Simulation summary

the reaction SiCl* → Cl* + Si* on Si/Ti-terminated C54-TiSi2(131) (axes a < b < c)
functional: rev-vdW-DF2
remark: the saddle is mainly another motion than the bond's breaking
Si-Cl separation at the saddle point for the dissociating bond: 2.11 Å
ν$_{imag}$ of the transition state (magnitude, slab frozen): 21 cm^-1
total net Bader charge of the adsorbed species in the TS geometry: -0.41 e
ZPE difference between transition state and initial state: 0.00 eV

surface decomposition of SiHCl$_3$* to SiHCl$_2$* + Cl* on the Si termination of CoSi$_2$(111)
functional: rev-vdW-DF2
Si-Cl separation at the saddle point for the dissociating bond: 2.24 Å
ν$_{imag}$ of the transition state (magnitude, slab frozen): 156 cm^-1
total net Bader charge of the adsorbed species in the TS geometry: -0.20 e
ZPE difference between transition state and initial state: -0.02 eV

splitting of surface-bound SiCl into adsorbed chlorine and silicon atoms on Cu(111)
functional: rev-vdW-DF2
Si-Cl separation at the saddle point for the dissociating bond: 2.64 Å
ν$_{imag}$ of the transition state (magnitude, slab frozen): 92 cm^-1
total net Bader charge of the adsorbed species in the TS geometry: -0.09 e
ZPE difference between transition state and initial state: -0.03 eV

Cl atom transfer from adsorbed SiCl2CH3 to the Si-terminated Mo3Si(110) surface, leaving SiClCH3*
functional: rev-vdW-DF2
Si-Cl separation at the saddle point for the dissociating bond: 2.45 Å
ν$_{imag}$ of the transition state (magnitude, slab frozen): 32 cm^-1
total net Bader charge of the adsorbed species in the TS geometry: -0.60 e
ZPE difference between transition state and initial state: -0.02 eV